Computed values

Q: What does r2SCAN on PBEsol geometries give for molybdenum atoms randomly occupying silicon lattice sites in molybdenum disilicide (MoSi₂) in I4/mmm (5.8 per 100 lattice sites, or 9% of the Si sites) (remark: run without spin, though such a defect may be magnetic)?
A: The electronic density of states at the Fermi energy, N(EF) is 0.23 states/(eV atom).

Q: What does DD-PBE0 on HSE06 geometries give for an aluminum–copper defect pair (Al_Si–Cuᵢ) in α-quartz silica in P3₂21 (charge -1, spin 1/2, about C2 symmetry, nucleus: O with 1 Si at 1.60 Å, 1 Al at 1.75 Å and 1 Cu at 2.07 Å, 2.07 Å from the atom with the most spin, mean of 2 alike) (remark: this charge is never the stable one)?
A: The isotropic part of the ¹⁷O hyperfine tensor is -14.0 MHz, the ¹⁷O dipolar hyperfine coupling T (A∥ = a_iso + 2T) is -1.86 MHz, the ¹⁷O CQ is -3.72 MHz and the Voronoi spin population of the atom is 0.013 electrons.

Task: estimate the binary-encounter-Bethe (BEB) theory on Hartree-Fock orbitals with an ωB97M-V threshold result for gaseous ZrF4(OH2) (name: aquatetrafluorozirconium) (remark: not checked against measurements; its ionization threshold is unsure; Hartree-Fock's electronic state may differ from DFT's).
Answer: Maxwellian electron-impact ionization rate coefficient at Te = 2 eV 1.5e-17 m³/s, Maxwellian electron-impact ionization rate coefficient at Te = 3 eV 2.9e-16 m³/s, Maxwellian electron-impact ionization rate coefficient at Te = 5 eV 3.8e-15 m³/s and Maxwellian electron-impact ionization rate coefficient at Te = 10 eV 3.4e-14 m³/s

Q: What does HSE06 on r2SCAN geometries give for an In atom (neighbours O at 2.09, 2.10, 2.15, 2.19 and 2.23 Å; nearest metal Ga at 2.99 Å; 4.68 Å from the defect) at an O vacancy holding one H (charge 0; as H on metal; the missing O was bonded to 1 In, 1 Ga and 1 Zn; nearest metals Zn at 1.7 Å, Ga at 1.9 Å, In at 2.8 Å, Ga at 3.2 Å and Zn at 3.7 Å) in amorphous InGaZnO4 of low density (4.75 g/cm³) (remark: not checked against measurements; a learned potential made the glass; it may ionize in a larger cell; this method's Ga and In couplings were 30 to 70% too small in two measured radicals; the isotropic part lacks core polarization; this form is never the stable one in HSE06)?
A: The isotropic hyperfine interaction with the indium-115 nucleus is 219 MHz, the smallest-magnitude principal value of the ¹¹⁵In hyperfine tensor is 218 MHz, the middle eigenvalue of the In-115 hyperfine matrix (ordered by magnitude) is 218 MHz and the principal ¹¹⁵In hyperfine coupling constant of greatest magnitude is 221 MHz.

Task: estimate the harmonic transition-state theory on r2SCAN+rVV10//rev-vdW-DF2 result for the decomposition of surface-bound CH₃CN to surface-bound CH₃C and nitrogen adatom on Ir(111) (remark: the same calculation in rev-vdW-DF2 missed its lab check on barriers).
Answer: log10(kf/s⁻¹) at 200 °C 4.1, log10(kf/s⁻¹) at 300 °C 5.7, log10(kf/s⁻¹) at 400 °C 6.9, log10 of the reverse reaction rate per site in s⁻¹ at unit coverages and 300 °C -3.0 and reactive sticking coefficient at 300 °C (log10) 0.0

Q: What does r2SCAN give for a Ga atom (neighbours O at 1.86, 1.93, 1.96 and 2.06 Å; H at 1.76 and 2.15 Å; nearest metal Zn at 2.86 Å; 1.76 Å from the defect) at an O vacancy holding two H (charge 0; as two H on metals; the missing O was bonded to 2 In and 1 Ga; nearest metals In at 1.8 Å, Ga at 1.8 Å, In at 2.3 Å, Ga at 3.1 Å and Ga at 3.2 Å) in amorphous mixed oxide of indium, gallium and zinc in the atomic proportions 1:3:2 (remark: such values missed their lab check; a learned potential made the glass)?
A: The ⁷¹Ga C_Q is -8.0 MHz and the asymmetry parameter η of the electric field gradient tensor is 0.53.

Task: estimate the ωB97X-D3(BJ) result for gaseous HfI(NMe2) (name: (dimethylamido)iodohafnium).
Answer: stockholder (Hirshfeld) charge on Hf 0.33 e, stockholder (Hirshfeld) charge on I -0.20 e and partial charge of the N(CH₃)₂ ligand by Hirshfeld partitioning -0.13 e

Q: What does rev-vdW-DF2 give for N in place of one Mo atom 3.0 Å below the Mo(100) surface (N relaxes off the site)?
A: The z(N) − z(top atoms of clean surface) is -4.33 Å, the off-site relaxation distance of nitrogen is 1.30 Å, the closest nitrogen–molybdenum contact distance is 2.04 Å, the Bader charge on N is -1.30 e and the maximum host-atom displacement is 0.19 Å.

Task: estimate the r2SCAN-D4//ωB97X-D3(BJ) result for the electron-attachment-induced fragmentation of vapor-phase CrF₅ into CrF₄⁻ and neutral F (remark: not checked against measurements).
Answer: thermochemical onset at 0 K -0.74 eV

Q: What does HSE06-D3(BJ)//r2SCAN+rVV10 give for the etch step (*Si)SiF3 + F(g) → *Si• + SiF4(g) (F• breaking the last Si-Si back bond; once the site has reacted with 2 F2; Ge in place of one of the site's Si neighbours) on dimer-reconstructed Si(100)-(2×1) surface with each dimer atom capped by one F (1.18 nm² cell) (remark: this method missed its lab check on barriers; its electronic state is in doubt; no saddle was found; semilocal DFT tends to lower or remove radicals' barriers)?
A: The highest overall barrier between any state and a later state, with the desorption step counted is 0.43 eV.

Task: estimate the scalar-relativistic r2SCAN result for an isolated neutral Cr–Au atom pair (lowest electronic state found).
Answer: energy separation of the two lowest-lying electronic configurations found at an internuclear distance of 0.3 Å 0.22 eV, energy separation of the two lowest-lying electronic configurations found at an internuclear distance of 0.35 Å 0.71 eV, energy separation of the two lowest-lying electronic configurations found at an internuclear distance of 0.4 Å 0.36 eV, energy separation of the two lowest-lying electronic configurations found at an internuclear distance of 0.45 Å 0.64 eV, energy separation of the two lowest-lying electronic configurations found at an internuclear distance of 0.5 Å 0.61 eV and energy separation of the two lowest-lying electronic configurations found at an internuclear distance of 0.6 Å 0.36 eV

Q: What does HSE06 on r2SCAN geometries give for Fe on Ga's site at the Ga core of the 30° Shockley partial in GaAs in F-43m (Burgers vector 1/6⟨112⟩, line along ⟨110⟩, glide plane (111), core structure: glide set, with its core atoms paired along the line, one defect per 16.0 Å of line) (remark: the same calculation in r2SCAN missed its lab check in Si; includes the potential of a charged line, which depends on the cell)?
A: The segregation energy from the bulk (charge state -1) to the dislocation core (charge state +1), Fermi level at mid-gap, sign chosen so that positive means attraction is 0.17 eV and the defect–dislocation binding energy for q = -1, positive for attraction is 0.15 eV.

Q: What does HSE06 give for H_i at the Si₃N₄/GaN interface for both polarities of GaN (0.2 Å into the amorphous Si3N4 from interface 2, the N face, (000-1), of GaN against Si3N4, bonded to 1 N at charge +1, bonded to 1 N at charge -1) (remark: one site in one model; shallow levels aren't counted; the H stays a proton, with its electrons on the stack's own atoms; its depth differs with its charge)?
A: The stable defect charge at EF − EV = 0, with EV that of GaN is 1 e and the lowest-energy charge state with the Fermi level at the GaN CBM is -1 e.

Task: estimate the scalar-relativistic r2SCAN result for an isolated neutral He–B atom pair (lowest electronic state found, positive if the B end is positive).
Answer: μ(R = 0.25 Å) -1.43 D, μ(R = 0.3 Å) -0.42 D, μ(R = 0.35 Å) -0.66 D, μ(R = 0.4 Å) -0.85 D, μ(R = 0.45 Å) -1.01 D and μ(R = 0.5 Å) -1.15 D

Q: What does r2SCAN-D4//ωB97X-D3(BJ) give for the gas-phase dissociative ionization e⁻ + ZnMe(nPr) → Zn(nPr)⁺ + CH3 + 2 e⁻ (remark: not checked against measurements)?
A: The thermochemical onset at 0 K is 9.80 eV.

Task: estimate the transition-state theory on rev-vdW-DF2//r2SCAN+rVV10 (no better than guessing on published processes) result for the initial uptake of tetraisopropoxohafnium after the inhibitor (dimethylamino)trimethylsilane (100 Pa; a full layer wherever it stays) on bare copper(111) versus amorphous SiO₂, OH coverage 4.1 nm⁻² (precursor at 10 Pa) (remark: this method missed its lab check on sticking probabilities; first steps on ideal surfaces, not a film's selectivity; one patch of a glass that a learned potential made; the limits are for a further step that takes 1 s or no time; the slab has a lower form; this approach missed its lab check on selectivity; uptake on Cu(111) may be too high; uptake on SiO2 may be too high).
Answer: lower bound on the base-10 logarithm of the uptake rate on Cu(111) relative to SiO₂ at 150 °C 17.1, lower bound on the base-10 logarithm of the uptake rate on Cu(111) relative to SiO₂ at 250 °C 14.3, log10(uptake rate on Cu(111) / uptake rate on SiO₂) at 150 °C, upper limit 19.9 and log10(uptake rate on Cu(111) / uptake rate on SiO₂) at 250 °C, upper limit 17.5

Task: estimate the RPBE on rescaled PBEsol geometries result for the non-close-packed step running along [112̄] on the (111) surface of rhodium (Rh) in Fm3̄m (unreconstructed, one layer high, from the vicinal (465) surface with terraces 13.3 Å wide) (remark: such dipoles came out smaller than the few measured ones).
Answer: step dipole moment per repeat unit (positive when it reduces the work function) 0.346 D

Q: What does r2SCAN on r2SCAN+rVV10 geometries give for a Cl atom (bonded to 3 Ru of the surface; one of 2 alike) of reacted Si2Cl6 (split into Cl4Si2 (on O and Ru) and 2 × Cl (on Ru)) on Ru(0001), with a quarter layer of O in hcp hollows (2×2) (coverage 0.99 per nm²) (remark: other products may be lower)?
A: The ground-state q_Bader(Cl) is -0.42 e, the Bader atomic charge q(Cl) in the core-hole final state, hole charge counted is 0.01 e, the adsorbate's uptake of Bader electrons in response to core ionisation (overstates the charge transfer) is 0.65 and the difference between the highest and lowest initial-state Cl 2p3/2 shifts of like atoms is 0.08 eV.

Task: estimate the PBE0-D3(BJ)//ωB97X-D3(BJ) result for the gas-phase dissociative electron attachment e⁻ + AlMe(OtBu) → AlMe + OtBu⁻ (remark: not checked against measurements).
Answer: thermochemical onset at 0 K 1.76 eV

Q: What does rev-vdW-DF2 on r2SCAN+rVV10 geometries give for Bi adatom on porous free-standing graphene lacking one six-atom ring, with 6 in-plane O atoms taking the place of the rim atoms (remark: the same calculation in r2SCAN+rVV10 missed its lab check)?
A: The maximum binding energy over all sites, relative to the free atom (positive = bound) is 0.22 eV and the energy at the most stable site relative to an adatom on the pristine sheet is -0.04 eV.

Q: What does r2SCAN give for interstitial C next to interstitial N in 4H-SiC in P63mc (4H polytype, charge -1, C1 symmetry, local vibrational mode: the 2nd highest of 7, shared by the defect's N and C)?
A: The fractional contribution of the defect's carbon atom to the kinetic energy of the mode is 0.40, the fractional contribution of the defect's nitrogen atom to the kinetic energy of the mode is 0.25, the fractional contribution to the mode kinetic energy from a C neighbour 1.45 Å away from the N of the defect is 0.15, the squared amplitude of the mode's normalized mass-weighted eigenvector on one C atom 1.51 Å from the defect's C is 0.13, the fractional contribution to the mode kinetic energy from a Si neighbour 1.71 Å away from the N of the defect is 0.03 and the fractional contribution to the mode kinetic energy from a Si neighbour 1.65 Å away from the N of the defect is 0.02.

Task: estimate the transition-state theory on HSE06-D3(BJ)//r2SCAN+rVV10 result for the etch step (*Ge)2(*GeH)SiH + H2O(g) → (*Ge)(*GeH)SiH(OH) + *GeH (H2O breaking the Si-Ge back bond) on (2×1)-reconstructed Si₀.₅Ge₀.₅(100) surface with each dimer atom terminated by one hydrogen atom (at the Si that starts bonded to H at 1.49, Ge at 2.38, Ge at 2.39 and Ge at 2.45 Å, whose 2.39 Å bond breaks, 1.22 nm² cell) (remark: r2SCAN+rVV10 missed its lab check on barriers; one random arrangement of the alloy).
Answer: log₁₀ of the barrier-crossing rate (s⁻¹ per free site) from the gas phase at 25 °C and 1 Torr -18.5, log₁₀ of the barrier-crossing rate (s⁻¹ per free site) from the gas phase at 250 °C and 1 Torr -9.7, log₁₀ of the barrier-crossing rate (s⁻¹ per free site) from the gas phase at 600 °C and 1 Torr -4.8, log10(k/s⁻¹) for barrier crossing from the adsorbed state at 25 °C -13.1 and log10(k/s⁻¹) for barrier crossing from the adsorbed state at 250 °C -3.1

Q: What does r2SCAN give for tungsten (W) in Im3̄m (under a constant hydrostatic tension of 2 GPa, in tension along [111], other stresses relaxed, stress and strain counted from the hydrostatic state)?
A: The volume change at 15% tensile strain is 6.3 %, the volume change at 17.5% tensile strain is 7.5 %, the volume change at 20% tensile strain is 8.7 %, the volume change at 22.5% tensile strain is 9.9 %, the volume change at 25% tensile strain is 11.0 % and the volume change at 27.5% tensile strain is 11.8 %.

Task: estimate the optB88-vdW//r2SCAN+rVV10 result for (dimethylamino)trimethylsilane adsorbed on TiN(111) with θ(O) = 1 at the next N sites and θ(H) = 1/3 on top of the O (0.93 nm² cell) (remark: not checked against measurements).
Answer: molecular E_ads, negative for exothermic adsorption -1.33 eV